DFT results

| compound | method | remark | n-type Schottky barrier height [eV] | p-type Schottky barrier height [eV] |
|---|---|---|---|---|
| CaAg (111) (Cmcm) contact to CaO (100) (Fm3̄m) | r²SCAN+rVV10 with HSE06 band edges | this method failed a lab check: a barrier's change between two metals on one substrate | 1.51 | 3.80 |